formula; symmetry; system; functional; remark; defect formation energy [eV]
hexagonal Sr7H12Br2; P-6, hexagonal; V(H)^0 (14-fold site), 63-atom cell, from the pure elements; r2SCAN; -; 1.27
monoclinic TiSn3S4Se4; C2, monoclinic; Cu(i)^0, 24-atom cell, from the pure elements; HSE06; doubtful: it includes the strain energy of another functional's geometry; -0.61
orthorhombic Sc2Pt4AlGe; Amm2, orthorhombic; Al(Pt)^0 (next to 1 Al, 2 Ge, 4 Pt and 4 Sc), 24-atom cell, from the pure elements; LDA; doubtful: it includes the strain energy of another functional's geometry; 0.90
orthorhombic Mg2Cd4SeTe5; Pmm2, orthorhombic; V(Te)^0 (site 2 of 5), 24-atom cell, from the pure elements; r2SCAN+D3(BJ); doubtful: it includes the strain energy of another functional's geometry; 3.35
trigonal NiCuAl3; P3m1, trigonal; Cu(Al)^0 (next to 6 Al, 3 Cu and 3 Ni), 30-atom cell, from the pure elements; SevenNet-l3i5 (machine-learned potential); -; 0.57
hexagonal Ta2CN; P-6m2, hexagonal; C(N)^0, 32-atom cell, from the pure elements; PET-MAD-S 1.6 (machine-learned potential); -; 2.21
GeSi3C; R-3m; neutral Si-on-C antisite, 40-atom cell, from the pure elements; HSE06; doubtful: it includes the strain energy of another functional's geometry; -2.08
orthorhombic ordered W0.75Mo0.25Ru3; Pmm2, orthorhombic; V(Ru)^0 (site 5 of 8), 32-atom cell, from the pure elements; MACE-MPA-0 (machine-learned potential); -; 2.81
monoclinic Hg2OCl; C2/c, monoclinic; V(O)^0, 32-atom cell, from the pure elements; PBEsol; doubtful: it relaxed to a cell whose proportions differ from the given one's by over 8%; 1.58
Cd5S2Se3; I-4m2; neutral Cd interstitial, 30-atom cell, from the pure elements; optB88-vdW; doubtful: it includes the strain energy of another functional's geometry; 2.13
Mg2LaCo9; C2/m; neutral La-on-Mg antisite, 36-atom cell, from the pure elements; r2SCAN; -; 0.20
trigonal Zr6FeSi2; P31m, trigonal; V(Zr)^0 (14-fold site), 27-atom cell, from the pure elements; PET-OMat-S (machine-learned potential); -; 2.53